| Formula | Space group | System | Theory | EA [eV] |
|---|---|---|---|---|
| Al2AsP(11-20) surface | R3m | 4.0 Å film | DFT (r2SCAN) | 3.66 |
| AlInN2(11-20) surface | R3m | 8.3 Å film | HSE06@PBE | 4.06 |